With HSE06+D3, we obtain for Pb23CdO24 [Amm2] an enthalpy of formation of -1.0 eV/atom.

With r2SCAN+rVV10, we obtain for an interstitial H atom (Hᵢ) in In₂SbTe [P4/mmm, #123] a binding energy (BE) of one additional H atom of -0.65 eV, an excess volume of the cell with one added H atom over the pristine cell of 11.0 Å³ and a change in total cell magnetisation on addition of one hydrogen atom of 0.00 μ_B.

Calculations on Ba₅Nb₂O₁₁ [C2/c, #15] with DFT-r2SCAN yield an elastic shear modulus of 39 GPa and an E of 100 GPa.

Calculations on Ni₅GeAs (001) [P4/mmm, #123] with DFT-r2SCAN yield a r²SCAN ΔE_ads(H) of -0.85 eV, a r²SCAN ΔE_ads(N) of -1.07 eV and a hydrogen adsorption energy minus nitrogen adsorption energy with the r2SCAN meta-GGA functional of 0.228 eV.

Calculations on Cu₃BaO₄ (001) [Cmmm, #65] with DFT-r2SCAN (remark: on (001), nearest to Cu and O) yield a ΔE‡_diss from H₂(g) (r²SCAN) of 0.85 eV, a kinetic barrier to dissociation of surface-bound H₂ with the r2SCAN meta-GGA of 0.93 eV and a r²SCAN transition state energy for dissociative chemisorption of H₂ of 0.85 eV.

With the study of a defect (r2SCAN, against HSE06's band edges), we obtain for B on the Si site (BSi) in 4H-SiC a dopant defect formation energy with EF at the centre of the gap of 1.36 eV.

Calculations on Th₂C₂Se [C2/c, #15] with DFT-r2SCAN yield an enthalpy of formation of -1.1 eV/atom.

With r2SCAN+rVV10, we obtain for Hg2In2Te [R-3m] a V/N of 28 Å³ per atom.